First-principles data

Experiment gives unstrained TiO2 (rutile, P42/mnm) a highest zone-centre phonon of 826 cm⁻¹ (B2g, highest Raman-active mode). According to GFN1-xTB (tight binding), TiO2-II [Pbcn] (+0.8% uniaxial strain along [001]) (remark: without LO-TO splitting) has a highest zone-center phonon of 704 cm-1. At the DFT (PBEsol) level, monoclinic Sr4CuCoN4 [C2/m, #12] ((001) in-plane biaxial strain of -0.5%) shows a volume of 18 Å³/atom. According to DFT (PBEsol), orthorhombic AgAuTe [Cmcm, #63] (-3% uniaxial deformation along [001]) has a lowest optical phonon at the zone centre (negative if imaginary) of 19.99 cm⁻¹. At the AM05+U level, hexagonal GdYN2 [P-6m2, #187] (under 10 GPa pressure) (remark: doubtful: the gap is so narrow that the bands may be crossed or inverted) shows a theoretical band gap of 0.1 eV. At the DFT (PBE) level, cubic Cr6SiAs [Pm-3, #200] (remark: doubtful) shows a formation energy of -0.2 eV/atom. According to PBE+U, tetragonal AgCrF3 [I4/mcm, #140] (spins antiparallel between neighbouring (101) planes) (remark: doubtful: it includes the strain energy of another functional's geometry) has an energy relative to the ferromagnetic start of -342.6 meV per Cr atom. According to DFT (PBEsol), rhombohedral InGaMgO4 [R3m, #160] (+1% [0001] uniaxial strain, lateral dimensions fixed) has a mean distance to the nearest neighbour of 1.996 Å, a shortest distance from Ga to its first shell of neighbours of 1.933 Å and a longest distance from Ga to its first shell of neighbours of 1.968 Å. According to PET-OMAD-S (machine-learned potential), orthorhombic Ti5Mo2C3N4 [Imm2, #44] ((100) in-plane biaxial strain of +3%) has a volume of 10 Å³/atom.